Calculations on NH₂ adsorbed on (111)-oriented iridium after prior adsorption of 1.2 C₅H₅ groups per nm² (1.61 nm² cell) with RPBE//rev-vdW-DF2 (remark: the same calculation in rev-vdW-DF2 missed its lab check on clean surfaces; the clean surface's cell may differ in width) yield a ΔE_ads relative to the clean surface (positive = weaker adsorption) of 0.20 eV. Calculations on the Oᵢ–P_Si center in β-Si₃N₄ (net spin 1 μB at charge 0 and 0 μB at charge -1) with HSE (remark: it has rearranged away from the named sites; such barriers missed their lab check, and real ones can be far lower) yield a classical thermal barrier for hole capture from the 1D configuration-coordinate model, starting charge state -1 of 0.22 eV and a Marcus barrier for valence-band hole capture by the -1 charge state of 0.14 eV. Calculations on the etch step (*Ge)2(*GeH)GeH + F2(g) → (*Ge)2(*GeH)GeF + HF(g) (F2 replacing H) on H/Ge(100)-(2×1) with H-Ge-Ge-H dimers (1.28 nm² cell) with HSE06-D3(BJ)//r2SCAN+rVV10 with a ωB97M-V cluster correction (remark: not checked against measurements; the molecule's second half may instead land elsewhere or escape) yield an E(adsorbed products) − E(separated reactants) of -6.24 eV and an E_des of the gaseous product of 0.17 eV. Calculations on an ordered monolayer of the sulfonic acid C18H38O3S (R-SO3H → RSO3* + ½ H2, R = octadecyl) on bare Ta(110) (3.72 molecules per nm², 2 per cell) with optB88-vdW on rev-vdW-DF2 geometries (remark: not checked against measurements) yield an energy of reaction per attached molecule starting from the unfunctionalised substrate and the gas (negative if downhill) of -4.70 eV. With ωB97M-V//r2SCAN+rVV10, we obtain for EtOH adsorbed on hydroxylated MgO(111), with 13.1 bridging OH per nm² (coverage 1.09 per nm², intact) (remark: not checked against measurements) an E_ads (negative for stable adsorption) of -0.61 eV. With LAK on r2SCAN geometries, we obtain for an O atom (bonded to 2 Ga and 2 Zn at 1.84 to 2.18 Å) in amorphous 3:2:1 indium-gallium-zinc oxide (defect-free, quenched sample 7) (remark: such values missed their lab check; a learned potential made the glass) a C_Q(¹⁷O) of 2.99 MHz. Calculations on an O vacancy near the interface of SiO2 on GaN(1-100) (5.4 Å into the amorphous SiO2 from interface 1, at a site bonded to 2 Si) with HISS (remark: one site in one model; shallow levels aren't counted) yield a stable defect charge at EF − EV = 0, with EV that of GaN of 2 e and a stable charge state at the CBM of GaN of 0.00 e. With HISS, we obtain for C on O's site near the interface of amorphous SiO2 on amorphous InGaZnO4 (model 2) (3.4 Å into the amorphous InGaZnO4 from interface 2) (remark: one site in one model; shallow levels aren't counted; includes a wider rearrangement of the stack; its depth differs with its charge) a lowest-formation-energy charge state with the Fermi level at the valence band edge of amorphous InGaZnO₄ of 6 e and a stable charge state at the CBM of amorphous InGaZnO₄ of -2 e. Calculations on the band of the skeletal bend at Ti bonded to three N and three O (mixed with the motion of the slab's own bonds; 5 modes per cell) on TiN(111), with a full layer of O in the places of the next N (0.9 nm² cell) with r2SCAN+rVV10 (remark: such values missed their lab check in r2SCAN+rVV10; an idealized termination; less sure, as it couples to atoms that were held) yield a harmonic wavenumber of the lowest mode in the band of 311 1/cm and a harmonic frequency ω of the band's highest-frequency mode of 341 1/cm. Calculations on the gas-phase ligand exchange Co(Me-amd)2 + BH3 → CoH(Me-amd) + BH2N(C(CH3)(NCH3))(CH3) (Me-amd: N,N'-dimethylacetamidinate) with PBE0-D3(BJ)//ωB97X-D3(BJ) (remark: not checked against measurements; a far lower saddle may exist) yield a transition-state enthalpy (298 K, quartet, step 2 of 2) relative to infinitely separated reactants of -78.4 kJ mol⁻¹. Calculations on the S_O–Mg_Si center in alpha-quartz SiO₂ (in its lowest form at each charge) with HSE (remark: the supercell may bias an open shell's anisotropy; not checked against measurements) yield a lowest principal value of the defect elastic dipole, q = -1, Fermi energy at the valence-band maximum (expansion positive) of 1.0 eV, an intermediate principal double-force moment of the defect (elastic dipole, positive = expansive), charge -1, Fermi level at the top of the valence band of 2.6 eV and a largest eigenvalue of the defect force-dipole tensor at charge -1, with the Fermi level at the valence band edge (positive when the defect expands the lattice) of 12.1 eV. With r²SCAN, we obtain for a Zn atom (bonded to 4 O; 3.46 Å from the defect) at interstitial H (charge -1; as a hydroxyl; nearest metals Zn at 2.6 Å, Zn at 2.6 Å, In at 2.6 Å, In at 2.6 Å and Ga at 2.7 Å) in amorphous 5:1:3 indium-gallium-zinc oxide (remark: not checked against measurements; a learned potential made the glass; metals trap two of the electrons, and in HSE06 such forms are almost never as stable as charge +1; includes a lasting rearrangement of the glass; without the cell's charged background, about 0.2 eV higher per unit of positive charge; with the core hole its sign may differ) a Zn 1s BE shift (initial state only) vs. mean Zn BE of the defect-free film of -0.12 eV and an initial-state Zn 1s core-level binding energy shift relative to the same atom in the defect-free structure of -0.05 eV. Calculations on an additional O atom in a-Pd₈₀Si₂₀ (in one cell, at the highest saddle of the easiest endless path, with nearby atoms Pd 2.13, Pd 2.15, Pd 2.24, Pd 2.24, Pd 2.61, Pd 2.64 Å away, without zero-point energy) with RPBE on rescaled r2SCAN geometries (remark: not checked against measurements; for H in metallic glasses such barriers are mostly above the measured ones; a learned potential made the glass) yield a per-atom activation energy of the permeation coefficient with spin-triplet O₂ gas as the reference of 1.03 eV and a diffusion barrier of 1.31 eV. Calculations on a Ga atom (with a share of the trapped electrons; neighbours O at 1.90, 1.93, 2.12 and 2.31 Å; nearest metal Ga at 2.70 Å; 1.53 Å from the defect) at an O vacancy (charge 0; the missing O was bonded to 1 In and 2 Ga; nearest metals Ga at 1.5 Å, Ga at 1.6 Å, In at 2.3 Å, Zn at 2.9 Å and Zn at 2.9 Å) in amorphous In-Ga-Zn oxide (In:Ga:Zn = 1:2:1) with r²SCAN (remark: not checked against measurements; a learned potential made the glass; with the core hole its sign may differ) yield a Ga 1s BE shift (initial state only) vs. mean Ga BE of the defect-free film of 0.27 eV and an initial-state Ga 1s core-level binding energy shift relative to the same atom in the defect-free structure of 0.17 eV. Calculations on an O atom (bonded to 4 In at 2.09 to 2.42 Å) in amorphous InZnO_x (In/Zn = 5/1) (defect-free, quenched sample 4) with LAK on r2SCAN geometries (remark: such values missed their lab check; a learned potential made the glass; the sign means little, as η is near 1) yield a C_Q(¹⁷O) of 2.66 MHz. Calculations on an O atom (bonded to 3 Ga; 2.60 Å from the defect) at an O vacancy (charge +2; the missing O was bonded to 3 Ga and 1 Zn; nearest metals Zn at 2.3 Å, Ga at 2.4 Å, Ga at 2.5 Å, Ga at 2.6 Å and Ga at 3.2 Å) in amorphous Ga-Zn oxide (Ga:Zn = 5:1) with r²SCAN (remark: such values missed their lab check; a learned potential made the glass; includes a lasting rearrangement of the glass) yield a C_Q(¹⁷O) of 6.19 MHz and an EFG asymmetry parameter η of 0.63. With r2SCAN+rVV10, we obtain for a surface Hf atom (bonded to 5 O and F, and to Cl of the adsorbate; 3.4 Å below the adsorbate-free surface's top heavy atom) beside reacted Si2Cl6 (split into Cl5FSi2 (with F from the slab, on Hf) and Cl (on Hf)) on amorphous HfO2 with 6.7 F per nm² (coverage 0.84 per nm²) (remark: one small patch, and a learned potential made the glass; the surface is metastable, as it has a lower form; other products may be lower) a shortest Hf–O bond length of 1.95 Å, a longest Hf–O bond length of 2.42 Å, a bond distance R(Hf–F) of 2.09 Å and a length of the Hf-Cl bond to the adsorbed species of 3.06 Å. Calculations on wurtzite ZnO with Mn on 16.7% of the cation sites (stress-free, one quasi-random Zn40Mn8O48 cell) with r2SCAN+rVV10 yield a volume per cation site of 23.87 Å^3, a c/a axial ratio of 1.609, a u_avg (wurtzite internal parameter) of 0.3799 and a net spin magnetization per simulation cell (FM initial moments) of 40 μB. Calculations on an Y adatom on bare GaN(10-10) with transition-state theory on PBEsol with r2SCAN+rVV10's prefactor (remark: the same calculation in r2SCAN+rVV10 missed its lab check on barriers; the adatom is metastable, as it's lower once it enters or rearranges the surface) yield an adatom hop rate per path along the second-easiest diffusion direction at 25 °C of 1e-37 s⁻¹, an adatom hop rate per path along the second-easiest diffusion direction at 100 °C of 1.1e-27 s⁻¹, an adatom hop rate per path along the second-easiest diffusion direction at 250 °C of 2.8e-16 s⁻¹ and an adatom hop rate per path along the second-easiest diffusion direction at 400 °C of 6e-10 s⁻¹. With HSE06 on r2SCAN geometries, we obtain for an O atom (neighbours Ga at 1.82 Å (which has 4 O), Ga at 1.87 Å (4 O), Ga at 2.19 Å (5 O); 2.62 Å from the defect) at an O vacancy (charge +2; the missing O was bonded to 2 Ga and 1 Zn; nearest metals Ga at 1.6 Å, Ga at 2.4 Å, Zn at 2.7 Å, Ga at 3.0 Å and Ga at 3.5 Å) in amorphous 1:4:1 indium-gallium-zinc oxide (remark: such values missed their lab check; a learned potential made the glass; includes a lasting rearrangement of the glass) a C_Q(¹⁷O) of 6.26 MHz and an EFG asymmetry parameter η of 0.20. With G0W0@ωB97X-D3(BJ)//ωB97X-D3(BJ), we obtain for gaseous SbH2(OtBu) (name: (tert-butoxo)dihydridoantimony) (remark: not checked against measurements) a binding energy of occupied level 8, counted from the highest, with levels of like energy grouped of 13.2 eV, a binding energy of occupied level 9, counted from the highest, with levels of like energy grouped of 14.1 eV, a binding energy of occupied level 10, counted from the highest, with levels of like energy grouped of 15.4 eV, a binding energy of occupied level 11, counted from the highest, with levels of like energy grouped of 15.9 eV, a binding energy of occupied level 12, counted from the highest, with levels of like energy grouped of 17.5 eV and a binding energy of occupied level 13, counted from the highest, with levels of like energy grouped of 19.2 eV. Calculations on gaseous VCl3(NMe2) (name: trichloro(dimethylamido)vanadium) with binary-encounter-Bethe (BEB) theory on G0W0 levels//ωB97X-D3(BJ) (remark: not checked against measurements) yield a maximum total EI cross section of 22.0 Å² and an incident electron energy at maximum ionization cross section of 74 eV. Calculations on the Si_B–Si_B center in BN (F-43m) (charge +1, spin 1/2, about C2v symmetry, nucleus: N with 4 B at 1.53 to 1.57 Å, 3.92 Å from the atom with the most spin, mean of 2 alike) with r2SCAN on HSE06 geometries yield a quadrupolar coupling constant CQ for nitrogen-14 of -0.27 MHz and a spin-up minus spin-down electron count in the atom's Voronoi cell of 0.006 electrons. Calculations on the V_N–Y_Al center in wurtzite AlN (charge +3, atom: N with 3 Al at 1.87 to 1.88 Å and 1 Y at 2.14 Å, 2.1 Å from the defect) with r2SCAN ΔSCF (remark: such values missed their lab check) yield a N 1s core-level binding energy shift from the defect-free crystal of 0.82 eV, an initial-state N 1s binding-energy shift with respect to the pristine crystal of 1.04 eV and a ΔEB(N 1s) due to final-state effects (vs. the pristine host) of -0.22 eV. Calculations on the V_Ga–Cd_Ga center in zincblende GaP (F-43m) (in its lowest form at each charge) with r²SCAN (remark: the pair may not be bound; not checked against measurements) yield a lowest principal value of the defect elastic dipole, q = -3, Fermi energy at the valence-band maximum (expansion positive) of -9.1 eV, an intermediate principal double-force moment of the defect (elastic dipole, positive = expansive), charge -3, Fermi level at the top of the valence band of 1.0 eV and a largest eigenvalue of the defect force-dipole tensor at charge -3, with the Fermi level at the valence band edge (positive when the defect expands the lattice) of 1.4 eV. Calculations on a Zn atom (bonded to 4 O at 1.85 to 2.06 Å) in amorphous GaZnO_x (Ga/Zn = 2/1) (defect-free, quenched sample 3) with LAK on r2SCAN geometries (remark: such values missed their lab check; a learned potential made the glass) yield a ⁶⁷Zn quadrupolar coupling constant C_Q of -31.7 MHz. Calculations on gaseous Mg(EtCp)(NH2) (name: amido(ethylcyclopentadienyl)magnesium) with binary-encounter-Bethe (BEB) theory on G0W0 levels//ωB97X-D3(BJ) (remark: not checked against measurements) yield a Maxwellian electron-impact ionization rate coefficient at Te = 2 eV of 1e-15 m³/s, a Maxwellian electron-impact ionization rate coefficient at Te = 3 eV of 6.8e-15 m³/s, a Maxwellian electron-impact ionization rate coefficient at Te = 5 eV of 3.8e-14 m³/s and a Maxwellian electron-impact ionization rate coefficient at Te = 10 eV of 1.8e-13 m³/s. With HSE, we obtain for near-interfacial V_O in an amorphous Y₂O₃/SiO₂ bilayer, both layers amorphous (0.7 Å into the amorphous Y2O3 from interface 1, at a site bonded to 1 Si + 3 Y) (remark: one site in one model) a net spin polarization N↑ − N↓ in charge state 0 of 0.00 μB and a smallest Si-Y spacing across the vacancy for defect charge 0 of 2.88 Å. Calculations on CH₃CH₂OH* → CH₂CH₂OH* + H* on Ru(0001) precovered with 2.0 CH₂CHCHCH₂/nm² (1.02 nm² cell) with harmonic transition-state theory on optB88-vdW//rev-vdW-DF2 (remark: the same calculation in rev-vdW-DF2 missed its lab check on clean surfaces' barriers; any barrier to entering the layer is left out) yield a log10 γ (reaction probability per gas-phase collision with the surface, no blocking by the layer, 300 °C) of -4.9. Calculations on nitrogen on the oxygen site near the Al₂O₃/Al₀.₂₅Ga₀.₇₅N(0001) interface (2.8 Å into the amorphous Al2O3 from interface 1, the Ga face, (0001), of Al0.25Ga0.75N against Al2O3, at a site bonded to 4 Al) with HISS (remark: one site in one model; includes a wider rearrangement of the stack; its depth differs with its charge; the same calculation in HSE06 missed its lab check) yield a +2/+1 trap level above the Al₀.₂₅Ga₀.₇₅N valence band edge of 1.22 eV and a +1/-1 trap level above the Al₀.₂₅Ga₀.₇₅N valence band edge of 2.00 eV. Calculations on the gas-phase ion-pair formation e⁻ + RhCp(CO)(thf) → RhCp(CO)⁻ + THF⁺ + e⁻ (thf: tetrahydrofuran) with r2SCAN-D4//ωB97X-D3(BJ) (remark: not checked against measurements) yield a 0 K thermochemical threshold energy of 8.33 eV. Calculations on Sn-substituted hexagonal MoSi₂(10-11) (one Mo site, 4.6 Å below the Si-terminated surface) with RPBE on rescaled rev-vdW-DF2 geometries (remark: the same calculation in rev-vdW-DF2 missed its lab check on pure metals) yield a ΔE_sub for host + α-Sn(s) → Sn-substituted host + Mo(s) of 5.25 eV.